monoclinic Ti3GaAl2 (C2/m), (1 0 0) face, 4.2 Å slab | DFT (r2SCAN) | density of states within about 0.2 eV of the Fermi level 1.578 states/eV per atom